Computed values

NaGaCl3Br (space group Cm), Cm order with 50% unlike pairs by HSE06+BSE => energy of the lowest bright exciton 4.147 eV, refractive index at 589 nm with excitons 1.838
HfSiO4 (space group I41/amd), ε_[001] = -0.5%, uniaxial by HSE06+BSE => energy of the lowest bright exciton 6.599 eV, refractive index at 589 nm with excitons 2.016
CF2OS (space group P21/c), -2.25% biaxial strain in the (010) plane by HSE06+BSE (remark: doubtful: the result may have an error that comes from the set-up or the analysis) => energy of the lowest bright exciton 2.946 eV